compound, space group, system, functional, result
CaAl2S4, R-3m, (0001) surface, "HSE06, as a correction to r2SCAN+rVV10", ionisation energy (IE) of the most stable crystal face calculated with HSE06 6.02 eV; electron affinity (EA) from the HSE06 hybrid functional 3.36 eV
Hf3SnC2 MAX phase, -, -, r2SCAN, calculated E_gap 0.00 eV